Task: estimate the DFT (r2SCAN) result for In5BAlP7 (space group R3m).
Answer: mass per unit volume 4.274 g/cm3, average nearest-neighbor distance ⟨d_NN⟩ 2.389 angstrom, a-axis length 4.014 angstrom, c-axis lattice parameter 69.24 angstrom and average distance from the B site to its 4 nearest neighbors 2.279 angstrom

Q: What does DFT (PBEsol) give for GaNiRhMn (space group Pmmm)?
A: The min. optical phonon freq. at Γ (imag. as negative) is 138.3 1/cm.

Task: estimate the SevenNet-l3i5 (machine-learned potential) result for hcp Al (space group P6_3/mmc) (shear strain of +1.8% between the [0001] and [11-20] directions).
Answer: strain energy 0.229 meV per atom and shear stress τ 0.243 GPa

Task: estimate the DFT (LDA) result for BBr3 (space group P6_3/m) (pressurized to 8 GPa).
Answer: V/N 20 A^3/atom

Task: estimate the DFT (r2SCAN) result for Fe7TiZr (space group Cm) (remark: doubtful).
Answer: magnetic moment 1.6 μB/atom

Q: What does RPA@PBEsol give for AlCuIr2 (space group P4/mmm) (remark: doubtful: it includes the strain energy of another functional's geometry)?
A: The ΔE_f is -0.4 eV per atom.

Q: What does PET-OMat-S (machine-learned potential) give for FeTl2 (space group I41/amd)?
A: The V/N is 23 A^3/atom.

Task: estimate the DFT (r2SCAN) result for Hf12Te3S (space group P1) (under biaxial strain of +3.6% in the (001) plane).
Answer: density of states within about 0.4 eV of the Fermi energy 0.623 states/eV per atom and average in-plane stress (tensile positive) 7.009 GPa

Task: estimate the DFT (PBEsol) result for Ni6Ir (space group R-3m).
Answer: ΔE_f 0.1 eV per atom

Task: estimate the SevenNet-l3i5 (machine-learned potential) result for Cr5Nb (space group Cmmm).
Answer: G_VRH 40.18 GPa, Young's modulus E in the Hill approximation 112.9 GPa, Poisson's ratio (Hill) 0.405, isotropic aggregate V_P 5.748 km/s, speed of sound (shear waves, polycrystal) 2.298 km/s and Debye temperature from elastic constants 331.0 K

Q: What does hybrid DFT (HSE06) give for ScAl2Ga2N5 (space group I-4m2) (+0.5% biaxial strain in the (001) plane)?
A: The strain along the (001) plane normal is -0.581 %.

Task: estimate the DFT (r2SCAN) result for Y2LaO4I (space group P4/mmm) (cell parameters taken from LaBi2O4I).
Answer: c11 167.4 GPa, c12 55.45 GPa, c13 14.59 GPa, c33 66.02 GPa and c44 -5.07 GPa

Task: estimate the DFT (r2SCAN) result for NbCaNO2 (space group I4/mcm) (remark: doubtful).
Answer: conduction-band effective mass 0.34 m_e

Task: estimate the DFT (r2SCAN) result for In2AlP2As (space group P3m1) (-1.6% biaxial strain in the (0001) plane).
Answer: conduction-band effective mass 0.10 m_e

Task: estimate the hybrid DFT (HSE06) result for Sn3Ge2Pb7 (space group P3m1).
Answer: calculated band gap 0.0 eV

Q: What does rev-vdW-DF2 give for BaBiF6 (space group C2/m) (on the lattice of CaBiF6)?
A: The calculated band gap is 0.0 eV.

Q: What does WC give for Mn3Ge (space group Pm-3m) (ε_[001] = -1.5%, uniaxial)?
A: The μ_orb of the most magnetic element is 0.025 Bohr magnetons, the strain energy is 0.549 meV per atom and the tension-positive uniaxial stress is -1.056 GPa.

Task: estimate the revTPSS result for In2Au2Sb (space group P3m1) (pressurized to 2 GPa).
Answer: density of states within about 0.2 eV of the Fermi energy 0.393 states/eV per atom

Q: What does EAM (force field) give for Mo8Ti (space group I4/mmm)?
A: The min. optical phonon freq. at Γ (imag. as negative) is 136.3 1/cm.

Task: estimate the SevenNet-l3i5 (machine-learned potential) result for PtSnO4 (space group P2/m) (remark: doubtful).
Answer: compression modulus 199 GPa

Q: What does DFT (PBEsol) give for PbY6Ge3Si4 (space group P1) (under biaxial strain of -4.5% in the (001) plane)?
A: The V/N is 20 A^3/atom.

Q: What does PBEsol+U give for CuKF6 (space group R-3) (remark: doubtful)?
A: The conduction-band effective mass is 5.54 m_e.

Q: What does DFT (r2SCAN) give for HfSrBaS4 (space group Cmmm)?
A: The E − E(I4mm ordering) is 0.189 meV per atom.

Task: estimate the DFT (r2SCAN) result for SnZr2 (space group P6_3/mmc).
Answer: compression modulus 113 GPa

Q: What does DFT (r2SCAN) give for Ru3Hf5 (space group P4/mmm)?
A: The compression modulus is 171 GPa.

Q: What does DFT (r2SCAN) give for HfRh5 (space group Cmmm) (at 6 GPa)?
A: The calculated band gap is 0.0 eV.

Q: What does r²SCAN+D3(BJ) give for NbF5 (space group P4/n) (pressurized to 6 GPa) (remark: doubtful)?
A: The directional harmonic mean hole mass ⟨1/m_h*⟩⁻¹ is 4.654 m_e.

Q: What does DFT (r2SCAN) give for Ga3CoSc4 (space group Pmm2)?
A: The V/N is 19 A^3/atom.

Task: estimate the DFT (r2SCAN) result for A15 CoV3 (+2% equibiaxial strain in (110), other strain components zero) (remark: doubtful).
Answer: strain energy 15.51 meV per atom

Task: estimate the r²SCAN+D4 result for C5H5FBrN (space group P21/m) (at 6 GPa).
Answer: V/N 9 A^3/atom

Q: What does HSE03 give for MnPd2Pt9 (space group P4/mmm) (on the lattice of MnCo2Pt9)?
A: The density of states within about 0.4 eV of the Fermi energy is 0.718 states/eV per atom, the spin polarization ratio near the Fermi energy is -21.92 % and the maximum local spin moment is 4.323 Bohr magnetons.

Task: estimate the hybrid DFT (HSE06) result for Sb2AsTe (space group P2/m) (ordering with P2/m symmetry, 67% of pairs unlike).
Answer: density of states within about 0.4 eV of the Fermi energy 0.496 states/eV per atom